Calculated properties

Compound & Case & Theory & Smallest bond length between C of the adsorbate and Ir of the surface [Å] & Longest C–C bond in the adsorbed species [Å] & Intra-adsorbate C–H bond length [Å] \\
\hline
CHCCHC* on O-precovered Ir(111), 5.8 O nm⁻² & simulation cell of 1.03 nm² in the surface plane & rev-vdW-DF2 & 1.98 & 1.44 & 1.09 \\